Computed values

| crystal | symmetry | case | functional | remark | result |
|---|---|---|---|---|---|
| fluorine incorporated in place of oxygen in a low-density amorphous InGaZnO4 network (mass density 5.24 g/cm³) | - | O site, d(O–Zn) = 2.02, 2.04 Å and d(O–In) = 2.22, 2.23 Å in the pristine structure | r²SCAN | a learned potential made the glass; not checked against measurements; one site in one model | Fermi level, counted upwards from the conduction band minimum, at which the ion takes two electrons and parts into a neutral O vacancy and a distant ion (charge +1) 0.82 eV |
| a-Ga-Zn-O (cation ratio Ga:Zn = 1:5) | - | Zn atom (neighbours O at 1.88, 1.89 and 1.94 Å; nearest metal Zn at 2.80 Å; 2.35 Å from the defect) at an O vacancy (charge +2; the missing O was bonded to 1 Ga and 3 Zn; nearest metals Zn at 1.8 Å, Zn at 2.1 Å, Zn at 2.3 Å, Ga at 2.5 Å and Zn at 3.2 Å) | r²SCAN | not checked against measurements; a learned potential made the glass; without the cell's charged background, about 0.2 eV higher per unit of positive charge; with the core hole its sign may differ | initial-state zinc 1s core-electron binding energy minus its mean value in the film without defects 1.16 eV; initial-state zinc 1s core-electron binding energy minus that of the same atom without the defect 1.14 eV |
| amorphous mixed oxide of indium, gallium and zinc in the atomic proportions 3:1:2 | - | Zn atom (bonded to 5 O; 3.76 Å from the defect) at an O vacancy with one H 4.0 Å away (charge -1; as H on metal; the missing O was bonded to 2 In and 2 Zn; the metals nearest to the vacant site are In at 1.3 Å, In at 1.7 Å, In at 2.8 Å, Zn at 3.8 Å and Ga at 3.8 Å) | LAK on r²SCAN geometries | such values missed their lab check; a learned potential made the glass; metals trap two of the electrons, and in HSE06 such forms are almost never as stable as charge +1 | ⁶⁷Zn quadrupolar coupling constant C_Q 9.5 MHz |
| nickel monoaluminide | Pm-3m | isolated [100] wire in vacuum, 2.33 nm in diameter,, 104 atoms per unit cell, composition Al52Ni52 | RPBE on rescaled r²SCAN geometries | - | density of states at the Fermi level 0.494 states/(eV atom) |
| bare α-Al2O3(1-102) | - | etch step *OH + *OH → *O + H2O(g) (H2O forming from OH and a neighbouring OH; once the site has reacted with 2 HBr), 1.22 nm² cell | r²SCAN+rVV10 | not checked against measurements; other bonds change too; the initial surface may have a lower form | reaction energy (to the separated products, at the best site found) 2.92 eV |
| CH3NC(CH3)NCH2 adsorbed on the Al/Ru-terminated RuAl(110) surface | - | - | rev-vdW-DF2 | this method missed its lab check | adsorption energy, with more negative values meaning stronger binding -3.15 eV; formation energy relative to CH4(g), NH3(g) and H2(g) 2.99 eV |
| vacuum-separated HfO2 (001) slab containing 6 cation planes and constructed from the non-centrosymmetric orthorhombic structure (space group Pca2_1) | - | polar axis c, 1×2 cell, with 2 × (OH⁻ added on the positive face and H⁺ added on the negative face), doped with 1 N for O and 1 F for O per 52 Å² cell, dopants in the outermost cation layer at the polarization's positive face | r²SCAN+rVV10 | this method missed its lab check; includes a lasting rearrangement of the host | dopant segregation energy with respect to the film centre (negative if favourable) -1.656 eV per N |
| Si vacancy close to the SiO2/strained Si0.5Ge0.5(001) interface (in-plane lattice constant of Si) | - | 0.9 Å into the Si0.5Ge0.5 from interface 1, at a site bonded to 1 Ge + 2 O + 1 Si | HSE06 | one site in one model; the defect moves or rebonds away from this site; not converged with the cell's size; this method missed its lab check | vertical trap level above E_V of Si0.5Ge0.5, charge state 0 → -1 0.78 eV; structural relaxation energy after vertical charging, q = 0 to q = -1 0.16 eV; vertical trap level above E_V of Si0.5Ge0.5, charge state -1 → 0 0.46 eV; structural relaxation energy after vertical charging, q = -1 to q = 0 0.15 eV; ΔQ between the relaxed geometries of charge states 0 and -1 3.1 amu^½ Å |
| N out-diffusion at the Ru(10-10) surface | - | adsorbate density 4.3 N nm⁻² (3/cell), subsurface-to-surface path of the weakest-bound atom between its lowest-energy sites, initial depth up to 2.15 Å, remaining adsorbates on the surface | rev-vdW-DF2 + harmonic transition-state theory | not checked against measurements | log₁₀[k(200 °C)/s⁻¹] 12.3; log₁₀[k(300 °C)/s⁻¹] 12.4; log₁₀[k(400 °C)/s⁻¹] 12.5 |
| As vacancy in the interface region of Al2O3 on As-terminated GaAs(001) | - | 9.4 Å into the GaAs from interface 1, the upper As-terminated (001) face of GaAs against Al2O3, at a site bonded to 4 Ga | TASK | one site in one model; the defect moves or rebonds away from this site; not converged with the cell's size; the same calculation in HSE06 missed its lab check | effective U for charge state -1 1.15 eV; effective U for charge state -2 -0.92 eV |
| a Si vacancy near the interface of pseudomorphic Si on Si0.75Ge0.25(001) | - | 7.4 Å into the Si from interface 1, at a site bonded to 4 Si | HSE06 | one site in one model; one charge is only metastable; this method missed its lab check | +2/+1 trap level above the Si0.75Ge0.25 valence band edge -0.13 eV; thermodynamic transition level (+2/+1), energy below the conduction band edge of Si0.75Ge0.25 1.14 eV; +2/+1 CTL with respect to the VBM of Si 0.03 eV; E_C − E_t (+2/+1, Si) 0.95 eV; +1/0 trap level above the Si0.75Ge0.25 valence band edge -0.05 eV; thermodynamic transition level (+1/0), energy below the conduction band edge of Si0.75Ge0.25 1.06 eV |
| alpha-quartz germanium oxide | P3121 | defect pair of a N atom occupying an O lattice site and an Y atom occupying a Ge lattice site, charge 0, spin 1, about C1 symmetry, nucleus: O with 1 Ge at 1.70 Å and 1 Y at 2.08 Å, 2.91 Å from the atom with the most spin | r²SCAN on HSE06 geometries | in a test radical the isotropic part was over 25% off the all-electron value | ¹⁷O hyperfine coupling (A_xx + A_yy + A_zz)/3 -5.30 MHz; anisotropic part b of the ¹⁷O hyperfine interaction (A∥ = a_iso + 2b) -2.57 MHz |
| a-In-Ga-O (cation ratio In:Ga = 1:2) | - | Ga atom (bonded to 4 O; 3.48 Å from the defect) at an O vacancy (charge +2; the missing O was bonded to 1 In and 3 Ga; nearest metals Ga at 1.8 Å, Ga at 2.3 Å, In at 2.8 Å, Ga at 3.2 Å and Ga at 3.5 Å) | r²SCAN | not checked against measurements; a learned potential made the glass; without the cell's charged background, about 0.2 eV higher per unit of positive charge; with the core hole its sign may differ | initial-state gallium 1s core-electron binding energy minus its mean value in the film without defects 0.01 eV; initial-state gallium 1s core-electron binding energy minus that of the same atom without the defect -0.20 eV |
| amorphous Ga2O3 | - | O atom (neighbours Ga at 1.82 Å (which has 5 O), Ga at 1.92 Å (5 O), Ga at 1.98 Å (5 O); 2.2 Å from the defect) at an O vacancy (charge 0; the missing O was bonded to 3 Ga; nearest metals Ga at 1.4 Å, Ga at 1.5 Å, Ga at 2.8 Å, Ga at 3.2 Å and Ga at 3.3 Å), 1 eV smearing, energy calibration from the experimental ZnO peak position | LAK with a full core hole on r²SCAN geometries | not checked against measurements; a learned potential made the glass | O K-edge absorption intensity at the top of peak 1 of 3 (as a cross section) 1.41 Mb; O K-edge absorption cross section at the 2nd of 3 peaks 0.67 Mb; O K-edge XANES peak cross-section (peak 3 of 3) 0.64 Mb |
| wurtzite AlN | P63mc | Be on Al's site next to Hf on Al's site, charge +1, C1 symmetry, atom: the defect's Be, with 3 N as neighbours | r²SCAN | - | highest single-atom vibrational wavenumber with all other atoms frozen 683 1/cm; ν̃_E (intermediate-stiffness axis, all other atoms fixed) 630 1/cm; lowest vibrational wavenumber from the single-atom partial Hessian (all other atoms frozen) 449 1/cm |
| reaction Rh(cod)(Cp)* → Rh(cyclo[CH2CH2CHCHCH2CHCHCH])(Cp)* + H* on Rh(211) precovered with 7.9 O per nm² | - | 1.78 nm² cell, cod: 1,5-cyclooctadiene | harmonic transition-state theory on r²SCAN+rVV10//rev-vdW-DF2 | the same calculation in rev-vdW-DF2 missed its lab check on clean surfaces' barriers; the barrier may be too high, as the path starts above the reactants' lowest state; the layer rearranges into a higher form than its reference, and a lower one may exist; the slab's lower magnetic state isn't used; may be too fast, as any rise to the separated fragments isn't counted | log10 of the reactive sticking probability at 300 °C, assuming no blocking by the layer -0.5 |